First-principles data

| Formula | Space group | Functional | Remark | Result |
|---|---|---|---|---|
| MgPtSn₂ | No. 156 | r²SCAN | - | net spin moment 0.00 μB per atom |
| Ti₅Cu₈Ga₃ | No. 123 | r²SCAN | the magnetic order is undecided | net spin moment 0.00 μB per atom |
| ZrTiMn₄ | No. 160 | r²SCAN | - | maximum on-site magnetic moment 3.06 Bohr magnetons; spontaneous magnetization 0.50 T; modulus of the electron spin polarization P(EF) 36 % |
| rutile GeO2 | P42/mnm | SCAN | - | net spin moment 0.00 μB per atom |